Calculated properties

- In diffusion along the coincidence interface of Cu(111) with Ru(0001), matched at 13:12 surface cells, rotated by 16.1°, Ru strained by -2.7% and -2.7%: PBEsol (remark: the same calculation in r2SCAN missed its lab check; an idealized interface) migration energy of the In–vacancy pair on Cu sites along [-101] 0.94 eV, migration energy of the In–vacancy pair on Cu sites along [1-21] 0.94 eV